Computed values

We ran r2SCAN+rVV10 on ZnAlPO [Pca2<sub>1</sub>] and found that its ρ is 3.79 g/cm^3, its energy above the lowest-energy combination of other phases is 199 meV atom⁻¹ and its cohesive energy per atom is 4.39 eV atom⁻¹.
We ran r²SCAN on BaSnNbN3 [I4mm] and found that its ρ is 5.48 g/cm^3, its energy above the lowest-energy combination of other phases is 89 meV atom⁻¹ and its cohesive energy per atom is 5.15 eV atom⁻¹.